DFT results

trigonal InGe2 (#147); r2SCAN meta-GGA; net spin moment 0.00 μB/atom
YTiN (P-421m); r2SCAN meta-GGA (remark: the magnetic order is undecided); net spin moment 0.07 μB/atom
ScF3 (R-3c); r²SCAN+U+rVV10; net spin moment 0.00 μB/atom
trigonal CuAgBi (#143); r²SCAN+rVV10; net spin moment 0.00 μB/atom